Calculations on the reaction cyclo[CH2CH2CH2CH2CH2CH2]* → cyclo[CH2CH2CH2CH2CH2CH]* + H* on Mo(321) with rev-vdW-DF2 (remark: this method missed its lab check) yield an activation energy from the adsorbed reactant of 0.59 eV and a saddle-point energy with respect to the gaseous reactant of -0.10 eV.